DFT results

| crystal | space group | case | method | result |
|---|---|---|---|---|
| LaPdSn2 | Cmcm | (001) surface, 9.3 Å film | r2SCAN+SOC | WF 4.0 eV |
| Pb2CdI6 | P-31m | - | PET-OMAD-S+D3(BJ) (machine-learned potential) | ΔH_f -0.9 eV atom⁻¹ |
| C3NH5Br | - | two-dimensional crystal | HSEsol | CBM depth below vacuum 2.6 eV |
| CaPt4Ge2 | P4_2/mnm | (001) slab, d_slab = 9.8 Å | PBEsol | WF 4.5 eV |
| La3GeS2 | Immm | (001) slab, d_slab = 18.8 Å | r2SCAN | average nearest-neighbour interatomic distance 2.966 Å; geometric slab thickness excluding atomic radii 16.83 Å; shortest interatomic distance d_min 2.902 Å |
| InGa4As2Sb3 | R3m | - | LDA | N(E) within ~0.2 eV of E_F 0.031 states/eV per atom |
| PtSeTe | C2/m | Br atom occupying a Te lattice site (BrTe), 1 of 12 replaced | PET-OMat-S (machine-learned potential) | substitution energy 0.2 eV |
| Ru3Rh | Imm2 | (100) surface, 8.1 Å film | HSEsol | calculated band gap 0.0 eV |
| Sc6Se2S3 | C2/m | - | SCAN+rVV10 | N(E) within ~0.4 eV of E_F 0.514 states/eV per atom |
| GdPdIn | P-62m | (10-10) slab, d_slab = 13.1 Å | r2SCAN | WF 3.3 eV |
| Be2Zn3Se5 | R3m | neutral Be-on-Zn antisite (BeZn) (site 2 of 3), 40-atom supercell | HSE06 | average outward relaxation of the first-neighbor shell around the defect -0.165 Å; maximum host-atom displacement 0.209 Å |
| Sc2ZrCo3 | P4/mmm | - | r2SCAN | ΔH_f -0.4 eV atom⁻¹ |